{"formula": "monoclinic Ni3Al8", "sg": "No. 12", "case": "neutral V_Ni center (next to 12 Al), 33-atom cell", "xc": "r²SCAN", "density of states within about 0.4 eV of the Fermi level [states/eV per atom]": 0.440}